Within rev-vdW-DF2, BH₂N(C(CH₃)(NCH₃))(CH₃)* on Ru(101̄1) is found to have a largest N-C bond length inside the adsorbate of 1.48 angstrom and a length of the C–C bond in the adsorbed state of 1.51 angstrom.